{"compound": "NiTe", "space_group": "R3m", "system": "sheet, 1 layer", "method": "mBEEF", "density of states within about 0.2 eV of the Fermi level [states/eV per atom]": 0.823}
{"compound": "monoclinic PdNb2S2Se4", "space_group": "C2/m", "system": "2D form, 2 monolayers", "method": "rVV10", "work function [eV]": 5.48}
{"compound": "Ag2In", "system": "film, in (101) orientation,, ~8 Å thick ({610} of the parent cubic lattice), outermost In replaced by Au", "method": "BEEF-vdW", "work function [eV]": 4.61}
{"compound": "rhombohedral LaYP2", "space_group": "R-3m", "method": "r²SCAN+SOC", "density of states within about 0.2 eV of the Fermi level [states/eV per atom]": 0.057}